Simulation summary

formula & symmetry & system & method & remark & result \\
\hline
ZrN & Fm-3m & vacancy-assisted ruthenium migration, substitutional on the N site, paired with a N vacancy, chemical potentials limited by the elemental phases or spontaneous vacancy formation, competing compounds neglected & optB86b-vdW on r2SCAN geometries & the same calculation in r2SCAN missed its lab check; diffusion in real samples may be far faster & activation energy of diffusion with equilibrium vacancies, Zr-rich 3.09 eV; activation energy of diffusion with equilibrium vacancies, N-rich 5.91 eV \\
CuAl2 & I4/mcm & In migration by the vacancy mechanism, on Al's site, paired with a vacancy of Al, rich limits set by the pure elements or spontaneous vacancies, ignoring other compounds & RPBE on r2SCAN geometries & the same calculation in r2SCAN missed its lab check; diffusion in real samples may be far faster & activation energy of diffusion with equilibrium vacancies, Cu-rich 1.53 eV; activation energy of diffusion with equilibrium vacancies, Al-rich 1.75 eV \\